Computed values

neodymium sesquisulfide in Pnma | PBEsol | Hubbard-I f-to-conduction-band excitation energy: 6.0 eV
M-neodymium niobate | PBEsol | Hubbard-I f-to-conduction-band excitation energy: 6.6 eV
PrBi<sub>7</sub>Zr<sub>6</sub>O<sub>24</sub> in P1 | PBEsol | Hubbard-I f-to-conduction-band excitation energy: 5.6 eV
Pa<sub>3</sub>Sb<sub>4</sub> in I-43d | PBEsol | Hubbard-I f-to-conduction-band excitation energy: 1.8 eV